Computed values

[DFT-PBEsol] tetragonal Ta8Co3Si (space group No. 89): bulk modulus = 235 GPa
[DFT-HSE06] tetragonal NaCa2AlS4 (space group No. 121) (remark: doubtful: it relaxed to a cell whose proportions differ from the given one's by over 8%): bulk modulus = 28 GPa
[DFT-PBEsol] cubic MgNbIrNi (space group No. 216): bulk modulus = 192 GPa
[DFT-HSE06] Ca2CuAuN (space group P4/mmm): bulk modulus = 72 GPa